Simulation summary

## C4 V1 W2 Zr1 (space group C2/m)
vdW-DF2 results
remark: doubtful: the cells may differ in a second way, such as a distortion that only some of them made, so their differences needn't come from the stated change
formation energy: -0.26 eV per atom

## C2 N1 O1 Zr4 (space group R-3m)
LDA results
remark: doubtful: it includes the strain energy of another functional's geometry
formation energy: -1.81 eV per atom

## Ca2 S3 Y1 (space group P-3m1)
TM results
formation energy: -2.24 eV per atom

## Ga2In5As2Sb5 (space group R3m)
PET-OMat-S (machine-learned potential) results
formation energy: -0.14 eV per atom

## Ge5Se6 (space group R-3m)
MS-B86bl results
remark: doubtful: it includes the strain energy of another functional's geometry
formation energy: -0.13 eV per atom

## Ba3 Fe2 O5 (space group Immm)
r2SCAN results
formation energy: -2.31 eV per atom

## Hf3Mn2Pd (space group P4/mmm)
r2SCAN results
formation energy: -0.29 eV per atom

## Al2 Mn1 Ru3 (space group P4/mmm)
OFR2 results
remark: not the ground state; doubtful: it includes the strain energy of another functional's geometry
formation energy: -0.47 eV per atom

## Cu3 Mg4 Ru1 (space group P4/mmm)
r2SCAN results
formation energy: -0.03 eV per atom

## La3 Rh4 Sn4 (space group Immm)
r2SCAN results
formation energy: -0.81 eV per atom

## S3 Sn1 Sr1 (space group Pm-3m)
PBEsol results
formation energy: -0.85 eV per atom

## Cu1 Mg3 O4 (space group R-3m)
vdW-DF-C09 results
remark: doubtful: it includes the strain energy of another functional's geometry
formation energy: -2.35 eV per atom